Calculated properties

1. Ca2 Ga1 Pd6 (C2/m, #12): PET-MAD-S 1.6 (machine-learned potential) heat of formation -0.67 eV/atom